Simulation summary

MgAu2Bi [P4/mmm], (110) surface, 7.3 Å film
functional: r2SCAN
surface energy γ: 0.57 J/m2

Rh3Ga [Pm-3m]
functional: BEEF-vdW
remark: doubtful: it includes the strain energy of another functional's geometry
formation energy: -0.25 eV atom⁻¹

Co2AlSi2 [P-3m1], Sc_Al defect, on 1 of 9 sublattice sites
functional: r2SCAN+rVV10
ΔE_sub: 0.57 eV

Ba3Ru4Ga4 [I-43m]
functional: HSE06
remark: doubtful: it includes the strain energy of another functional's geometry
formation energy: -0.27 eV atom⁻¹

(010) Co2Ni3As2 surface [Ibam], 11.0 Å thick film
functional: PET-OMat-S (machine-learned potential)
surface energy γ: 1.93 J/m2

(311) bcc gold surface, 9.3 Å thick film
functional: r2SCAN+SOC
vacuum work function: 5.23 eV
expt.: Au (Fm-3m): work function = 5.1 eV (approximate)

(100) nickel tantalate surface [P4_2/mnm], 7.1 Å thick film
functional: r2SCAN+rVV10
CBM depth below vacuum: 5.57 eV

(100) BaAg2InSe4 surface [I-42m], 10.8 Å thick film
functional: PBEsol
vacuum work function: 5.56 eV

YTaN2 [P6_3/mmc], La_Y defect, on 1 of 8 sublattice sites
functional: SevenNet-0 (machine-learned potential)
ΔE_sub: 1.06 eV

(110) TaIrSi surface [Pnma], 6.5 Å thick film
functional: PET-OMAD-S (machine-learned potential)
surface energy γ: 2.78 J/m2

In2Po5 [C2/m], sheet, layer count 2
functional: r2SCAN+D3(BJ)
CBM depth below vacuum: 3.89 eV

B20 ruthenium monosilicide, Ir_Ru defect, doped with 6.25% iridium
functional: r2SCAN
net spin magnetic moment per cell: 0.996 μ_B
maximum atom-resolved spin moment: 0.130 μ_B

MnAl3 [P4_2/mnm]
functional: r2SCAN+rVV10
magnetic moment: 0.25 μB per atom

Ag2O3 [Fdd2], V substituting for Ag, 1 in 12
functional: r2SCAN
cell parameter a: 10.50 Å
cell length b: 12.98 Å
cell length c: 3.648 Å
mean dopant-site bond length (CN = 4): 1.853 Å
change in average atomic volume: -0.666 %

AgZn2GaO4 [I222]
functional: PBEsol
atomic volume: 12.6 A^3/atom

BeZnS2, (11-20) film, about 7 Å thick ({110} on the underlying cubic axes), with O for the outermost S
functional: HSE06
CBM depth below vacuum: 2.81 eV